low quartz (SiO₂), carbon dopant on a silicon site next to a phosphorus dopant on a silicon site, charge 0, spin 1/2, about C1 symmetry, nucleus: O with 1 C at 1.35 Å and 1 Si at 1.61 Å, 1.35 Å from the atom with the most spin / r2SCAN on HSE06 geometries (remark: this charge is never the stable one) / electric quadrupole interaction constant eQV_zz/h of O-17 -9.97 MHz / net unpaired spin inside the atomic Voronoi polyhedron 0.084 electrons
low-density amorphous InGaZnO₄ (5.53 g/cm³), In atom (with a share of the trapped electrons; neighbours O at 2.18, 2.19, 2.20 and 2.22 Å; nearest metal In at 2.85 Å; 2.13 Å from the defect) at an O vacancy holding one H (charge -1; as H on metal; the missing O was bonded to 2 In and 1 Ga; nearest metals In at 1.9 Å, Ga at 1.9 Å, In at 2.1 Å, Zn at 3.9 Å and Zn at 3.9 Å) / HSE06 on r2SCAN geometries (remark: such values missed their lab check, which had only other elements; a learned potential made the glass; metals trap two of the electrons, and in HSE06 such forms are almost never as stable as charge +1) / ¹¹⁵In NMR quadrupolar coupling parameter C_Q -250 MHz / η (EFG) 0.86
bare silicon (001) wafer surface, 2×1 reconstructed, reaction Si2H6(g) → Si2H5* + H* (dissociative adsorption) at the two atoms of one dimer (bare Si and bare Si), surface cell area 2.36 nm² / HSE06-D3(BJ)//r2SCAN+rVV10 (remark: r2SCAN+rVV10 missed its lab check on barriers) / energy barrier measured from the adsorbed state 0.23 eV / transition-state energy relative to the separated reactants -0.60 eV / E_a,rev 2.09 eV / overall energy barrier (largest rise from any state to a later one) 0.23 eV
amorphous oxide of Ga and Zn in the atomic ratio 1:5, O atom (bonded to 4 Zn; 3.84 Å from the defect) at an O vacancy (charge +2; the missing O was bonded to 4 Zn; nearest metals Zn at 2.1 Å, Zn at 2.3 Å, Zn at 2.3 Å, Zn at 2.4 Å and Zn at 2.9 Å) / HSE06 on r2SCAN geometries (remark: such values missed their lab check; a learned potential made the glass) / ¹⁷O quadrupolar coupling constant C_Q 1.74 MHz